Computed values

- HgPb2Sn3Te6 (space group P-1), neutral missing Sn atom (V_Sn) (site 1 of 2), 36-atom cell, from the pure elements: PET-OMat-S (machine-learned potential) formation energy E_f 0.61 eV
- AsSn2Te (space group P-3m1), neutral Sn-on-As antisite (Sn_As) (site 1 of 2), 36-atom cell, from the pure elements: MACE-MPA-0 (machine-learned potential) formation energy E_f 0.20 eV
- CrMg2Mn3S8 (space group R-3m), neutral missing S atom (V_S) (next to 1 Cr, 1 Mg and 2 Mn), 28-atom cell, from the pure elements: DFT-HSE06 (remark: doubtful: it includes the strain energy of another functional's geometry) formation energy E_f -0.10 eV
- GaLaNPd (space group P4/nmm), neutral Ga-on-Pd antisite (Ga_Pd), 32-atom cell, from the pure elements: DFT-PBEsol formation energy E_f 0.56 eV
- BLaMn2Si2 (space group P4/mmm), neutral Si-on-Mn antisite (Si_Mn), 24-atom cell, from the pure elements: DFT-HSE06 (remark: doubtful: it includes the strain energy of another functional's geometry) formation energy E_f 1.89 eV
- gamma-AlTi (space group P4/mmm), neutral missing Al atom (V_Al), 32-atom cell, Al-rich: DFT-r2SCAN formation energy E_f 3.01 eV
- Ge5Sn2 (space group P-1), neutral missing Sn atom (V_Sn) (next to 2 Ge and 2 Sn), 28-atom cell, Sn-rich: DFT-PBEsol formation energy E_f 1.67 eV
- Al4Ge2RhY (space group R-3m), neutral Al-on-Ge antisite (Al_Ge), 32-atom cell, from the pure elements: DFT-PBEsol formation energy E_f 1.40 eV
- Al3As5Ga3P (space group Pmm2), neutral Ga-on-As antisite (Ga_As) (next to 4 Al), 24-atom cell, from the pure elements: DFT-PBEsol formation energy E_f 2.81 eV
- Al3Ga4N8Sc (space group Cm), neutral missing Ga atom (V_Ga) (site 4 of 4), 32-atom cell, from the pure elements: DFT (LDA) (remark: doubtful: it includes the strain energy of another functional's geometry) formation energy E_f 8.12 eV
- La3ScSe8Y3 (space group R-3m), neutral Sc-on-Se antisite (Sc_Se) (5-fold site), 30-atom cell, from the pure elements: PET-OMat-S (machine-learned potential) formation energy E_f 4.22 eV
- BiCuPd14 (space group Amm2), neutral Cu-on-Pd antisite (Cu_Pd) (site 6 of 7), 32-atom cell, from the pure elements: PET-OMAD-S (machine-learned potential) formation energy E_f 0.08 eV
- Ir7Ta (space group Fm-3m), neutral Ta-on-Ir antisite (Ta_Ir) (next to 12 Ir), 32-atom cell, Ta-rich: PET-OMat-S (machine-learned potential) formation energy E_f -2.65 eV
- CoIrW6 (space group Pm-3), neutral missing Co atom (V_Co), 32-atom cell, from the pure elements: SevenNet-l3i5 (machine-learned potential) formation energy E_f 3.00 eV
- AlC4TaTi6 (space group P-6m2), neutral missing Ti atom (V_Ti) (site 3 of 3), 48-atom cell, from the pure elements: DFT-r2SCAN formation energy E_f 7.78 eV
- Ba2Pd4Sb3Sn (space group P-4m2), neutral missing Ba atom (V_Ba), 30-atom cell, from the pure elements: DFT-r2SCAN formation energy E_f 4.00 eV
- Sr2Pd4As3 (space group C2), neutral B interstitial, 36-atom cell, from the pure elements: DFT-r2SCAN formation energy E_f 0.83 eV
- BaAg2InSe4 (space group I-42m), neutral Se vacancy, 32-atom cell, from the pure elements: DFT-r2SCAN formation energy E_f 1.10 eV
- AlAs7Ga3In3 (space group P1), neutral Al-on-Ga antisite (Al_Ga) (site 2 of 3), 28-atom cell, from the pure elements: DFT (LDA) (remark: doubtful: it includes the strain energy of another functional's geometry) formation energy E_f -0.34 eV
- Pb3Sn2S3Se2 (space group Cm), neutral S-on-Se antisite (next to 3 Pb and 3 Sn), 30-atom cell, from the pure elements: DFT-HSE06 formation energy E_f 0.10 eV
- Ga5InP6 (space group P2), neutral In-on-Ga antisite (In_Ga) (site 1 of 3), 24-atom cell, from the pure elements: DFT (LDA) (remark: doubtful: it includes the strain energy of another functional's geometry) formation energy E_f 0.49 eV
- CsCl-type CaPd (space group Pm-3m), neutral H in an interstitial position (H_i), 32-atom cell, Ca-rich: SG4 (remark: doubtful: it includes the strain energy of another functional's geometry) formation energy E_f -0.60 eV
- MgNiPdSc (space group F-43m), neutral missing Ni atom (V_Ni), 32-atom cell, from the pure elements: DFT-PBEsol formation energy E_f 0.77 eV
- Al2In2PSb3 (space group Pm), neutral missing Sb atom (V_Sb) (site 1 of 3), 32-atom cell, from the pure elements: MS1 (remark: doubtful: it includes the strain energy of another functional's geometry) formation energy E_f 1.38 eV